orthorhombic W₃VCN [No. 44], biaxial ε∥ = -3%, (010) plane
functional: r²SCAN
calculated band gap: 0.00 eV

orthorhombic La₂PtGe₃ [No. 44]
functional: HISS
calculated band gap: 0.00 eV

tetragonal Ni₂B [No. 140], biaxial ε∥ = +1%, (001) plane
functional: optB88-vdW
calculated band gap: 0.00 eV
experiment: unstrained Ni2B (I4/mcm): band gap 0 eV (metallic, no gap)

monoclinic PbCd₃Se₂Te₂ [No. 8]
functional: HSE06
calculated band gap: 0.00 eV

orthorhombic KGa₂F₇ [No. 65]
functional: MS-PBEl
calculated band gap: 4.72 eV

tetragonal K₄TeSe [No. 123], using the Rb₄TeSe cell parameters
functional: PBEsol+D3(BJ)-ATM
calculated band gap: 1.90 eV

AgBPbO4 [I-4]
functional: MS-PBEl
calculated band gap: 0.00 eV

rhombohedral AuSbSe₂ [No. 166]
functional: HSE06
calculated band gap: 0.59 eV

monoclinic LaHS₂ [No. 11], uniaxially strained by -1% along [100]
functional: HSE06
calculated band gap: 3.40 eV

rhombohedral Na₃MnH₆ [No. 148]
functional: r2SCAN+rVV10
calculated band gap: 0.82 eV

monoclinic Sr₂ZnPBi [No. 11]
functional: r2SCAN+D3(BJ)
calculated band gap: 0.63 eV

orthorhombic SnGe [No. 53], uniaxially strained by +1% along [010]
functional: HSE06
calculated band gap: 0.00 eV

cubic Rb₂SiH₆ [No. 225]
functional: HISS+SOC
calculated band gap: 3.64 eV

rhombohedral Pb₂STe [No. 166]
functional: HSE06
calculated band gap: 0.87 eV

monoclinic GaPS₂Se₂ [No. 5]
functional: DD-RSH-CAM
calculated band gap: 3.27 eV

cubic ScNi₅ [No. 216], biaxial ε∥ = +0.8%, (111) plane
functional: rSCAN
calculated band gap: 0.00 eV

trigonal In₄PSb₃ [No. 156]
functional: r2SCAN+SOC
remark: doubtful: so small a gap may close between the k-points
calculated band gap: 0.02 eV

cubic Ba₃Y [No. 225]
functional: WC
calculated band gap: 0.00 eV

orthorhombic Ca₄Au₄As₃P [No. 42]
functional: HISS
calculated band gap: 0.00 eV

tetragonal Hf₃ZrGe₄Sb₄ [No. 107], external pressure of 4 GPa
functional: HSE06
calculated band gap: 0.00 eV

tetragonal Pb₄ZnS₃Se₂ [No. 107]
functional: HSE06
calculated band gap: 0.92 eV

trigonal WMoS₃Se [No. 156]
functional: r2SCAN+rVV10
calculated band gap: 0.73 eV

monoclinic NiP2 [C2/c], +3% biaxial strain in the (010) plane
functional: revTPSS
calculated band gap: 0.35 eV
experiment: unstrained NiP2 (C2/c): optical gap 0.73 eV (300 K, direct)

orthorhombic RhPt₂Zn [No. 65], biaxial ε∥ = -1.5%, (001) plane
functional: HSEsol
calculated band gap: 0.00 eV